At the DFT-HSE06 level, a (101)-oriented PdTl2 surface (space group I4/mcm) (10.9 Å thick) (remark: doubtful) shows a DOS near E_F (about ±0.2 eV) of 0.392 states/eV per atom. At the rev-vdW-DF2 level, a (100) film of Pt8Al (about 8 Å thick ({110} on the underlying cubic axes), with Pd for the outermost Pt) shows a DOS near E_F (about ±0.2 eV) of 1.274 states/eV per atom. According to v2-sregTM, the (010) surface of La3Al4Ge2 (space group C2/m) (4.3 Å film) has a DOS near E_F (about ±0.2 eV) of 0.571 states/eV per atom. According to DFT (LDA), a (0001)-oriented Au3SnBi3 surface (space group R-3) (11.3 Å thick) (remark: doubtful) has a DOS near E_F (about ±0.2 eV) of 0.508 states/eV per atom. At the DFT-r2SCAN level, the (100) surface of MoIr2 (space group Pnma) (4.8 Å film) shows a DOS near E_F (about ±0.2 eV) of 1.011 states/eV per atom. According to DFT-HSE06, a (010)-oriented TaWMo2 surface (space group Imm2) (6.7 Å thick) has a DOS near E_F (about ±0.2 eV) of 0.787 states/eV per atom. At the DFT-PBEsol level, a (101)-oriented Ca5Ga surface (space group P4/mmm) (10.9 Å thick) shows a DOS near E_F (about ±0.2 eV) of 1.154 states/eV per atom. According to DFT-r2SCAN, a (101)-oriented Ta4Rh5In surface (space group P4/mmm) (8.5 Å thick) has a DOS near E_F (about ±0.2 eV) of 0.782 states/eV per atom. According to DFT-HSE06, the (11-20) surface of Mg4Pd3Au (space group R-3m) (4.5 Å film) (remark: doubtful) has a DOS near E_F (about ±0.2 eV) of 0.311 states/eV per atom. At the r²SCAN+D3(BJ)-ATM level, a (110)-oriented Nb4Ru5Zn surface (space group P4/mmm) (4.4 Å thick) (remark: doubtful) shows a DOS near E_F (about ±0.2 eV) of 0.798 states/eV per atom. According to MS0, LaZn3Al (space group I4mm) has a DOS near E_F (about ±0.2 eV) of 0.411 states/eV per atom. At the DFT-PBEsol level, the (110) surface of FePtCu2 (space group P4mm) (9.5 Å film) shows a DOS near E_F (about ±0.2 eV) of 0.661 states/eV per atom, a spin polarisation of the electronic states near the Fermi level of -40.02 % and a highest spin moment of any atom of 3.025 μ_B. According to optB86b-vdW, Mn2Ga2Se5 (space group P-3m1) (remark: not the ground state) has a DOS near E_F (about ±0.2 eV) of 0.253 states/eV per atom and a highest spin moment of any atom of 4.158 μ_B. At the DFT-r2SCAN level, a (11-20)-oriented MgHfSn2 surface (space group R-3m) (8.3 Å thick) shows a DOS near E_F (about ±0.2 eV) of 0.486 states/eV per atom. According to rVV10, the (100) surface of Sr2In3Bi2 (space group C2/m) (11.2 Å film) has a DOS near E_F (about ±0.2 eV) of 0.528 states/eV per atom. At the optB88-vdW level, the (11-20) surface of CoNiCu2 (space group R-3m) (3.7 Å film) shows a DOS near E_F (about ±0.2 eV) of 0.960 states/eV per atom, a spin polarisation of the electronic states near the Fermi level of -61.68 % and a highest spin moment of any atom of 1.855 μ_B. According to DFT-PBEsol, a (110) film of PtAg3Zn4 (about 8 Å thick, with Cu for the outermost Ag) has a DOS near E_F (about ±0.2 eV) of 0.311 states/eV per atom. At the DFT-PBEsol level, FePtNi (space group C2) shows a DOS near E_F (about ±0.2 eV) of 0.797 states/eV per atom, a spin polarisation of the electronic states near the Fermi level of -44.66 %, a VRH shear modulus G of 88.78 GPa, a polycrystalline Young's modulus (Hill) of 236.1 GPa, a highest spin moment of any atom of 2.902 μ_B and a Poisson's ratio (Voigt–Reuss–Hill average) of 0.330. At the HISS level, Sc3Ir2In3 (space group P-62m) shows a DOS near E_F (about ±0.2 eV) of 0.544 states/eV per atom. According to DFT-HSE06, a (11-20)-oriented Ti2In2N surface (space group R-3m) (10.9 Å thick) has a DOS near E_F (about ±0.2 eV) of 0.422 states/eV per atom. At the MS-PBEl level, a (110)-oriented Pd4SiP surface (space group I41/amd) (8.0 Å thick) (remark: doubtful) shows a DOS near E_F (about ±0.2 eV) of 0.397 states/eV per atom. At the DFT-r2SCAN level, a (010)-oriented Ag3Cu4 surface (space group Cm) (5.5 Å thick) shows a DOS near E_F (about ±0.2 eV) of 0.377 states/eV per atom. According to vdW-DF-cx, a freestanding sheet of PtVMoSe6 (space group Cm) (1 monolayer) has a DOS near E_F (about ±0.2 eV) of 0.468 states/eV per atom. At the DFT-PBEsol level, a (100)-oriented SrMgPd surface (space group Pnma) (15.0 Å thick) (remark: doubtful) shows a DOS near E_F (about ±0.2 eV) of 0.491 states/eV per atom. According to DFT (LDA), a (100)-oriented VAu surface (space group P21/m) (5.5 Å thick) has a DOS near E_F (about ±0.2 eV) of 0.894 states/eV per atom. At the BEEF-vdW level, a (110)-oriented TaPt8 surface (space group I4/mmm) (11.8 Å thick) shows a DOS near E_F (about ±0.2 eV) of 1.000 states/eV per atom. At the optB86b-vdW level, Pd6Cu2Ge (space group C2/m) shows a DOS near E_F (about ±0.2 eV) of 0.473 states/eV per atom. At the TASK level, a (100)-oriented LaScP surface (space group I4/mmm) (8.3 Å thick) shows a DOS near E_F (about ±0.2 eV) of 0.968 states/eV per atom. At the DFT-PBEsol level, the (100) surface of Rh2Cu5 (space group C2/c) (11.4 Å film) shows a DOS near E_F (about ±0.2 eV) of 1.143 states/eV per atom. According to v2-sregTM, Sn5BiSb4 (space group I4/mmm) has a DOS near E_F (about ±0.2 eV) of 0.549 states/eV per atom. According to DFT-r2SCAN, a (101)-oriented Hf5MoRu4 surface (space group P4/mmm) (12.6 Å thick) has a DOS near E_F (about ±0.2 eV) of 0.520 states/eV per atom. According to v2-sregTM, a (001)-oriented ScHfZr2 surface (space group Pnma) (6.4 Å thick) has a DOS near E_F (about ±0.2 eV) of 1.092 states/eV per atom.